Simulation summary

Within r2SCAN+U, Ba3Fe2ZrO8 in P-3m1 is found to have a mean atoms-in-molecules (AIM) charge on Ba of 1.58 e, a mean atoms-in-molecules (AIM) charge on Fe of 1.74 e, a mean atoms-in-molecules (AIM) charge on Zr of 2.63 e and a mean atoms-in-molecules (AIM) charge on O of -1.36 e.
Within r2SCAN+U+rVV10, Rb6MnI8 in R-3 is found to have a V/N of 44.3 Å3/atom.
Within r²SCAN, MgNiIn in Fddd is found to have a density of states at the Fermi energy of 0.25 per eV per atom.
Within HSE06, CeYBr₃ in C2/m is found to have a calculated band gap Eg of 1.03 eV.
Within r2SCAN+rVV10, C₁₄H₁₂ClIN₂O₃ in P1̄ is found to have a Vzz at the I nucleus of 111 ×10²¹ V/m², a (Vxx − Vyy)/Vzz at the I site of 0.04, an unsigned quadrupole coupling constant (QCC) of I of 1840 MHz, an I NQR frequency ν_NQR (highest line) of 552 MHz, a Vzz at the Cl nucleus of 34.5 ×10²¹ V/m² and a (Vxx − Vyy)/Vzz at the Cl site of 0.14.
La₃AsNS in P2₁/m was studied in r2SCAN+rVV10, where its La–N nearest-neighbor distance equals 2.24 Å, its La–S nearest-neighbor distance equals 2.91 Å and its La–As nearest-neighbor distance equals 2.98 Å.
Within r²SCAN, ScNiCuSn in F4̄3m is found to have an E_f of -0.45 eV per atom.
Within r2SCAN+rVV10 shifted to the HSE06 gap, K₂Li₂USe₄ in C2/m is found to have a refractive index at 3° from [001] at a wavelength of 589 nm of 2.12, a refractive index at 589 nm nearly parallel to a* of 2.21 and a real part of the refractive index for E ∥ b at 589 nm of 2.36.
Within r²SCAN, Hf₂Ru₅GeB₂ in P4/mbm is found to have an unsigned quadrupole coupling constant (QCC) of Ge of 32.4 MHz, a Ge NQR frequency ν_NQR (highest line) of 5.39 MHz, a Vzz at the B nucleus of 0.11 ×10²¹ V/m², a (Vxx − Vyy)/Vzz at the B site of 0.52, an unsigned quadrupole coupling constant (QCC) of B of 0.105 MHz and a B NQR frequency ν_NQR (highest line) of 0.055 MHz.
Within r²SCAN, sudburyite (PdSb) is found to have an ε1 at 633 nm of -16 and an optical dielectric constant (imaginary part, 633 nm) of 16.
YPtZnAl₂ in I4mm was studied in r²SCAN, where its unscreened plasma energy of the conduction electrons equals 5.52 eV, its minimum unscreened plasma energy over polarizations equals 5.09 eV, its first (lowest) plasmon energy equals 14.86 eV, its plasmonic figure of merit −ε′/ε″ at 633 nm equals 0.47, its solar absorptivity of the opaque material equals 35 % and its light transmittance τv of a 10 nm layer equals 30 %.
Within r²SCAN, Yb3InC in Pm-3m is found to have a mean atoms-in-molecules (AIM) charge on Yb of 1.36 e, a mean atoms-in-molecules (AIM) charge on In of -1.95 e and a mean atoms-in-molecules (AIM) charge on C of -2.12 e.
Within r²SCAN, RaSbO₂Cl in Cmcm is found to have an unsigned quadrupole coupling constant (QCC) of Cl of 1.25 MHz and a Cl NQR frequency ν_NQR (highest line) of 0.639 MHz.
Ba₂Sb₂As in Immm was studied in r2SCAN+rVV10, where its E_f equals -0.96 eV per atom.
Within r²SCAN, CaMgPt in Pnma (remark: metallic, and in good metals electrons carry most of the heat) is found to have a ratio of bulk to shear moduli (K/G) of 2.27, a speed of sound (longitudinal) of 4.03 km s⁻¹, a S-wave velocity VS of 2.12 km s⁻¹, a Debye-averaged speed of sound of 2.37 km s⁻¹, a Debye characteristic temperature of 253 K and a minimum phonon thermal conductivity of 0.59 W/mK.
Within r²SCAN, Sr₃Pt₂P₄ in C2/m is found to have a worst-axis resistivity scaling figure of merit ρ0 × λ of 64.0 ×10⁻¹⁶ Ω m².